LAK ΔSCF on r2SCAN geometries run on monoclinic ZrO2(010) between TiN(001) electrodes with 5.5 more O per nm², O atom (bonded to 1 H at 0.97 Å, 1 Ti at 2.06 Å and 1 Zr at 2.12 Å; bonded to the added H; 1.9 Å into the monoclinic ZrO2(010) from the electrode's outer plane) at interstitial H (2.0 Å into the monoclinic ZrO2(010) from the electrode's outer plane) in a stack (remark: atoms' shifts narrowly missed their lab check; one small model of the interface) finished: O 1s chemical shift relative to the same atom in the absence of the defect = 2.06 eV
r2SCAN ΔSCF run on amorphous In-Ga mixed oxide with a molar In-to-Ga ratio of 1:5, O atom (of a hydroxyl; neighbours Ga at 1.85 Å (which has 4 O), Ga at 1.97 Å (5 O); H at 1.019 Å; 1.02 Å from the defect) at interstitial H (charge -1; as a hydroxyl; nearest metals Ga at 2.5 Å, Ga at 2.5 Å, Ga at 2.7 Å, Ga at 3.0 Å and Ga at 3.1 Å) (remark: a learned potential made the glass; metals trap two of the electrons, and in HSE06 such forms are almost never as stable as charge +1; includes a lasting rearrangement of the glass; without the cell's charged background, about 0.2 eV higher per unit of positive charge) finished: O 1s binding energy relative to the average for oxygen in the defect-free film = 0.63 eV
r2SCAN ΔSCF run on underdense amorphous InGaZnO4 of density 5.53 g/cm³, O atom (neighbours Zn at 2.00 Å (which has 4 O), Zn at 2.15 Å (3 O), In at 2.15 Å (5 O), In at 2.25 Å (5 O); 2.05 Å from the defect) at an O vacancy holding one H (charge -1; as H on metal; the missing O was bonded to 2 In and 1 Zn; nearest metals In at 2.0 Å, In at 2.1 Å, Zn at 2.7 Å, Zn at 3.5 Å and In at 3.6 Å) (remark: not checked against measurements; a learned potential made the glass; it may ionize in a larger cell; metals trap two of the electrons, and in HSE06 such forms are almost never as stable as charge +1; without the cell's charged background, about 0.2 eV higher per unit of positive charge) finished: O 1s binding energy relative to the average for oxygen in the defect-free film = -0.95 eV
RPBE ΔSCF on r2SCAN+rVV10 geometries run on pristine tungsten (110) substrate, O atom (in CO; bonded to C, and to W of the surface) of reacted tricarbonyl(1,3-cyclohexadiene)ruthenium (split into C8H8O2Ru (on W) and CO (on W)), θ = 0.88 nm⁻² (remark: not checked against measurements; other products may be lower) finished: core-level O 1s binding-energy shift (relative to O bonded to C in gaseous Ru(chd)(CO)3, after adding the adsorbate-free surface's work function) = -3.29 eV
HSE06 ΔSCF run on Al-doped HfO2/SiO2 on Si(001), O atom (bonded to 2 Si at 1.62 to 1.63 Å with an angle of 143°; 3.3 Å from the defect's centre; 1.0 Å into the amorphous SiO2 from the Si/SiO2 interface at the channel's lower face) at a Si dangling bond (backed by three Si) (charge +1; 1.0 Å into the Si from the Si/SiO2 interface at the channel's lower face) in a stack (remark: atoms' shifts narrowly missed their lab check; one small model of the interface) finished: O 1s chemical shift relative to the same atom in the absence of the defect = 0.23 eV
HSE06 ΔSCF on r2SCAN geometries run on monoclinic ZrO2, Ir incorporated on the Zr sublattice, charge -1, atom: O with 3 Zr at 2.07 to 2.13 Å, 2.9 Å from the defect (remark: such values missed their lab check) finished: O 1s core-level shift relative to the same site in the perfect crystal = -0.91 eV, O 1s BE shift referenced to the mean over O sites in the pristine host = -0.66 eV
r2SCAN ΔSCF run on alpha-quartz SiO2, missing O atom paired with a missing O atom, charge +2, atom: O with 3 Si at 1.77 to 1.81 Å, 1.8 Å from the defect (remark: such values missed their lab check; an unsure alignment) finished: O 1s core-level shift relative to the perfect crystal = 3.52 eV, O 1s initial-state CLS vs. defect-free bulk = 3.89 eV
PBEsol ΔSCF on HSE06 geometries run on amorphous HfO2 on amorphous Al2O3, O atom (bonded to 2 Hf at 2.01 to 2.12 Å and 1 Al at 2.04 Å; 2.3 Å from the defect's centre; 1.0 Å into the amorphous HfO2 from the interface) at an O vacancy (charge 0; 1.0 Å into the amorphous Al2O3 from the interface) in a stack (remark: atoms' shifts narrowly missed their lab check; one small model of the interface) finished: O 1s chemical shift relative to the same atom in the absence of the defect = 0.07 eV, initial-state O 1s binding energy shift relative to the same atom in the defect-free structure = 0.14 eV, ΔE_B^final(O 1s), screening term only, vs. the same atom without the defect = -0.07 eV
HSE06 ΔSCF on HSE06+D3(BJ) geometries run on amorphous HfO2 on monolayer MoS2, O atom (bonded to 2 Hf at 1.92 to 1.97 Å with an angle of 136°; 6.6 Å into the amorphous HfO2 from the interface) in a stack (remark: atoms' shifts narrowly missed their lab check; one small model of the interface) finished: ΔE_B(O 1s) referenced to the average line position inside the a-HfO2 layer = -0.54 eV
r2SCAN ΔSCF on r2SCAN+rVV10 geometries run on pristine ruthenium (0001) substrate, O atom (bonded to H and C, and to Ru of the surface) of intact adsorbed CF3COOH, θ = 0.99 nm⁻² (remark: not checked against measurements) finished: binding-energy shift ΔE_b of the O 1s photoemission peak after adding the work function of the surface without adsorbates, taking O attached to H and C in gas-phase CF3COOH as zero = -3.81 eV, initial-state part of the O 1s shift (relative to O bonded to H and C in gaseous CF3COOH, after adding the adsorbate-free surface's work function) = -0.28 eV, final-state (screening) part of the O 1s shift (relative to O bonded to H and C in gaseous CF3COOH, after adding the adsorbate-free surface's work function) = -3.53 eV
r2SCAN ΔSCF run on a-InGaZnO (In:Ga:Zn = 1:1:4), O atom (of a hydroxyl; neighbours Zn at 1.98 Å (which has 4 O), In at 2.06 Å (5 O); H at 0.985 Å; 0.99 Å from the defect) at interstitial H (charge +1; as a hydroxyl; nearest metals Zn at 2.3 Å, Ga at 2.5 Å, Zn at 2.5 Å, In at 2.6 Å and Zn at 2.9 Å) (remark: a learned potential made the glass; includes a lasting rearrangement of the glass; without the cell's charged background, about 0.2 eV higher per unit of positive charge) finished: O 1s binding energy relative to the average for oxygen in the defect-free film = 1.03 eV
PBEsol ΔSCF on r2SCAN+rVV10 geometries run on bare NiSi(010), in the setting Pnma, whose b is the shortest axis, O atom (bonded to H and C, and to Ni of the surface) of intact adsorbed CF3COOH, coverage 0.89 per nm² (remark: not checked against measurements; the thin slab distorts; the surface is metastable, as it has a lower form; at best metastable, as a reacted form is lower) finished: binding-energy shift ΔE_b of the O 1s photoemission peak after adding the work function of the surface without adsorbates, taking O attached to H and C in gas-phase CF3COOH as zero = -3.38 eV
r2SCAN ΔSCF run on monoclinic HfO2 in P2_1/c, No. 14, P incorporated on the Hf sublattice, charge -1, atom: O with 1 P at 1.65 Å and 2 Hf at 2.12 to 2.24 Å, 1.6 Å from the defect (remark: such values missed their lab check) finished: O 1s core-level shift relative to the same site in the perfect crystal = 0.91 eV, O 1s BE shift referenced to the mean over O sites in the pristine host = 0.67 eV, initial-state contribution to the O 1s core-level shift relative to the same site in the perfect crystal = 0.70 eV, final-state relaxation contribution to the O 1s BE shift from the perfect-lattice value at the same site = 0.21 eV
PBEsol ΔSCF on HSE06 geometries run on SiO2/Si(110) (model 2), O atom (bonded to 2 Si at 1.60 to 1.62 Å with an angle of 138°; 4.1 Å into the amorphous SiO2 from the interface) in a stack (remark: atoms' shifts narrowly missed their lab check; one small model of the interface) finished: ΔE_B(O 1s) referenced to the average line position inside the a-SiO2 layer = -0.14 eV, ΔE_B(O 1s, initial state) relative to the amorphous SiO2 interior mean = -0.06 eV, core-hole screening contribution to the O 1s shift with respect to the average line in the interior of the amorphous SiO2 = -0.08 eV
PBEsol ΔSCF on r2SCAN+rVV10 geometries run on (110) surface of molybdenum with a 2×1 superstructure of oxygen in threefold hollows at half-monolayer coverage, O atom (in C6H15O3Si; bonded to C and Si; one of 2 alike) of reacted Si(OEt)4 (split into C6H15O3Si (on Mo and O) and C2H5O (on Mo)), θ = 0.89 nm⁻² (remark: not checked against measurements; other products may be lower; the hole is probably overscreened in this small cell) finished: core-level O 1s binding-energy shift (relative to O bonded to C and Si in gaseous Si(OEt)4, after adding the adsorbate-free surface's work function) = 0.11 eV
HSE06 ΔSCF run on amorphous In2O3 with an amorphous HfO2 overlayer, O atom (bonded to 1 H at 0.98 Å and 3 In at 2.11 to 2.34 Å; bonded to the added H; 2.3 Å into the amorphous In2O3 from the interface) at an O vacancy with added NH (charge +4; 1.3 Å into the amorphous In2O3 from the interface) in a stack (remark: atoms' shifts narrowly missed their lab check; one small model of the interface; includes a wider rearrangement of the stack; atoms move off their sites; the passivant doesn't stay bonded at the defect) finished: O 1s core-electron binding energy shift (ΔCEBE), zeroed at the interior average of the amorphous In2O3 film without the defect = 2.25 eV
PBEsol ΔSCF on r2SCAN geometries run on TiN(001)/m-HfO2(010)/TiN(001) (+3.7 O/nm²), O atom (bonded to 1 Ti at 1.70 Å and 1 Mg at 1.96 Å with an angle of 127°; bonded to the added Mg; 2.0 Å into the monoclinic HfO2(010) from the electrode's outer plane) at Mg on Hf's site (3.2 Å into the monoclinic HfO2(010) from the electrode's outer plane) in a stack (remark: atoms' shifts narrowly missed their lab check; one small model of the interface; the shift's zero is unsure by a few tenths of an eV) finished: O 1s XPS chemical shift relative to the average binding energy 3–5.5 Å from the metal electrode in defect-free monoclinic HfO2(010) = -1.40 eV, initial-state term of ΔE_B(O 1s) relative to the mean E_B at 3–5.5 Å from the metal in defect-free monoclinic HfO2(010) = -0.69 eV, screening part of the O 1s XPS chemical shift, measured from the mean line position 3–5.5 Å away from the metal in (010)-oriented monoclinic HfO2 with the defect absent = -0.71 eV
HSE06 ΔSCF run on monoclinic-phase (001) HfO2 on top of a-SiO2, O atom (bonded to 2 Si at 1.62 to 1.64 Å with an angle of 135°; 5.5 Å from the defect's centre; 3.7 Å into the amorphous SiO2 from the interface) at an O vacancy (charge -1; spin moment 1 μB; 0.5 Å into the monoclinic HfO2 from the interface) in a stack (remark: atoms' shifts narrowly missed their lab check; one small model of the interface; the mean of any spin-split line) finished: O 1s chemical shift relative to the same atom in the absence of the defect = -0.57 eV
r2SCAN ΔSCF on HSE06 geometries run on amorphous SiO2 on amorphous InGaZnO4, O atom (bonded to 1 Ga at 1.86 Å and 2 In at 2.15 to 2.34 Å; 2.8 Å from the defect's centre; 1.6 Å into the amorphous InGaZnO4 from the interface) at an O vacancy with added H (charge +1; 0.4 Å into the amorphous SiO2 from the interface) in a stack (remark: atoms' shifts narrowly missed their lab check; one small model of the interface) finished: O 1s core-electron binding energy shift (ΔCEBE), zeroed at the interior average of the amorphous InGaZnO4 film without the defect = 0.14 eV
HSE06 ΔSCF on r2SCAN geometries run on a-InGaZnO (In:Ga:Zn = 1:2:1), O atom (neighbours In at 2.05 Å (which has 5 O), In at 2.11 Å (5 O), In at 2.14 Å (4 O); 3.02 Å from the defect) at an O vacancy (charge 0; the missing O was bonded to 1 In and 2 Ga; nearest metals In at 1.6 Å, Ga at 1.7 Å, Ga at 2.9 Å, In at 3.1 Å and Zn at 3.4 Å) (remark: not checked against measurements; a learned potential made the glass; includes a lasting rearrangement of the glass) finished: O 1s binding energy relative to the average for oxygen in the defect-free film = -1.16 eV
PBEsol ΔSCF on r2SCAN+rVV10 geometries run on H-capped Si(110) with H bonded 1:1 to the top-layer Si atoms, O atom (in C2H5O2; bonded to H and C) of reacted acetic acid (turned into C2H5O2 (with H from the slab, on Si)), θ = 0.80 nm⁻² (remark: not checked against measurements; other products may be lower) finished: O 1s BE shift (ref. O bound to H and C in AcOH gas) = -2.55 eV
RPBE ΔSCF on r2SCAN+rVV10 geometries run on bare (100) face of TiN, O atom (bonded to Ti of the surface) of reacted N2O (split into N2 (on Ti) and O (on Ti)), θ = 0.86 nm⁻² (remark: not checked against measurements; other products may be lower) finished: O 1s XPS chemical shift referenced to O bonded to N in the free N2O molecule after addition of the adsorbate-free surface's work function = -10.05 eV
HSE06 ΔSCF on r2SCAN geometries run on amorphous In-Zn mixed oxide with a molar In-to-Zn ratio of 1:3, O atom (neighbours Zn at 1.97 Å (which has 4 O), Zn at 2.00 Å (4 O), Zn at 2.02 Å (5 O), In at 2.11 Å (6 O)), pristine, quenched model 1 (remark: not checked against measurements; a learned potential made the glass) finished: O 1s binding energy relative to the average for oxygen in the defect-free film = 0.06 eV
PBEsol ΔSCF on HSE06 geometries run on amorphous ZrO2 on amorphous Al2O3, O atom (bonded to 3 Zr at 2.07 to 2.21 Å; 5.8 Å into the amorphous ZrO2 from the interface) in a stack (remark: atoms' shifts narrowly missed their lab check; one small model of the interface) finished: ΔE_B(O 1s) referenced to the average line position inside the a-ZrO2 layer = -0.04 eV, ΔE_B(O 1s, initial state) relative to the amorphous ZrO2 interior mean = -0.04 eV, core-hole screening contribution to the O 1s shift with respect to the average line in the interior of the amorphous ZrO2 = 0.00 eV
HSE06 ΔSCF on r2SCAN+rVV10 geometries run on bare alpha-Al2O3 (0001), O atom (in C5HF6O2; bonded to C, and to Al of the surface; one of 2 alike) of reacted hexafluoroacetylacetone (enol) (split into C5HF6O2 (on Al) and H (on O)), θ = 0.73 nm⁻² (remark: not checked against measurements; other products may be lower; less sure, as electrons probably drifted into a level that the hole pulls down) finished: core-level O 1s binding-energy shift (relative to O bonded to C in gaseous Hhfac) = -0.46 eV
LAK ΔSCF on r2SCAN geometries run on a-InGaZnO (In:Ga:Zn = 1:3:2), O atom (of a hydroxyl; neighbours Ga at 1.94 Å (which has 5 O), Ga at 2.00 Å (5 O); H at 0.971 Å; 0.97 Å from the defect) at an O vacancy holding two H (charge +2; as one H on metal and a hydroxyl; the missing O was bonded to 1 In, 1 Ga and 2 Zn; nearest metals Ga at 1.7 Å, Zn at 2.1 Å, Zn at 2.3 Å, In at 2.8 Å and Ga at 3.5 Å) (remark: a learned potential made the glass; without the cell's charged background, about 0.2 eV higher per unit of positive charge) finished: O 1s binding energy relative to the average for oxygen in the defect-free film = 2.26 eV
HSE06 ΔSCF on r2SCAN geometries run on sinoite (Si2N2O), missing O atom paired with a missing O atom, charge -2, atom: O with 2 Si at 1.63 Å, 3.4 Å from the defect (remark: such values missed their lab check) finished: O 1s core-level shift relative to the perfect crystal = -1.28 eV
r2SCAN ΔSCF run on sandwich of m-phase HfO2(010) between tungsten (110) slabs (oxygen content raised by 5.6 atoms per nm²), O atom (bonded to 4 Hf at 2.12 to 2.39 Å; 3.5 Å from the defect's centre; 4.1 Å into the monoclinic HfO2(010) from the electrode's outer plane) at N on O's site (1.7 Å into the monoclinic HfO2(010) from the electrode's outer plane) in a stack (remark: atoms' shifts narrowly missed their lab check; one small model of the interface) finished: O 1s chemical shift relative to the same atom in the absence of the defect = -0.11 eV
LAK ΔSCF on r2SCAN geometries run on a-InGaZnO (In:Ga:Zn = 5:1:3), O atom (of those within 4 Å) whose 1s level changes most at an O vacancy holding one H (charge +1) (remark: not checked against measurements; a learned potential made the glass; without the cell's charged background, about 0.2 eV higher per unit of positive charge; some sites aren't minima in HSE06; some sites include a lasting rearrangement of the glass) finished: mean O 1s core-level binding-energy shift over 12 sites (relative to the O mean in the defect-free film) = 0.09 eV, XPS binding-energy shift of O 1s from the oxygen average in the defect-free film (lowest value among 12 sites) = -0.73 eV, O 1s core-level shift (CLS) from the mean O 1s BE of the defect-free film, maximum across 12 sites = 0.57 eV, mean O 1s core-level binding-energy shift over the 3 sites bonded to 2 In, 1 Ga and 1 Zn (relative to the O mean in the defect-free film) = 0.37 eV, O 1s XPS binding energy shift from the oxygen average of the defect-free film, mean of the 3 sites coordinated to 3 In and 1 Zn = 0.06 eV
PBEsol ΔSCF on r2SCAN+rVV10 geometries run on pristine (0001) facet of hexagonal-phase La2O3, surface O atom (bonded to La, and to Mo of the adsorbate; 1.8 Å above the adsorbate-free surface's top heavy atom) beside the adsorbed product of the step MoO2Cl2 → MoO2Cl* + Cl*, θ = 0.83 nm⁻² (remark: its lab check passed, but had no case like this; the substrate's O line converged slowly; the product may have lower forms; a little less sure, as it converged slowly) finished: O 1s CLS relative to the substrate component = 1.06 eV
HSE06 ΔSCF on r2SCAN geometries run on amorphous In-Ga-Zn oxide (In:Ga:Zn = 2:2:1), O atom (of a hydroxyl; neighbours Ga at 1.89 Å (which has 4 O), In at 2.17 Å (6 O); H at 0.994 Å; 0.99 Å from the defect) at interstitial H (charge +1; as a hydroxyl; nearest metals Ga at 2.4 Å, In at 2.5 Å, Ga at 2.7 Å, Ga at 2.8 Å and In at 3.2 Å) (remark: a learned potential made the glass; without the cell's charged background, about 0.2 eV higher per unit of positive charge) finished: O 1s binding energy relative to the average for oxygen in the defect-free film = 1.01 eV
r2SCAN ΔSCF run on a-InGaZnO (In:Ga:Zn = 1:1:2), O atom (of a hydroxyl; neighbours Zn at 2.06 Å (which has 5 O), Zn at 2.12 Å (5 O), In at 2.20 Å (5 O); H at 0.995 Å; 1.0 Å from the defect) at interstitial H (charge -1; as a hydroxyl; nearest metals In at 2.5 Å, In at 2.6 Å, Zn at 2.6 Å, Zn at 2.8 Å and In at 2.9 Å) (remark: a learned potential made the glass; metals trap two of the electrons, and in HSE06 such forms are almost never as stable as charge +1; without the cell's charged background, about 0.2 eV higher per unit of positive charge) finished: O 1s binding energy relative to the average for oxygen in the defect-free film = 0.43 eV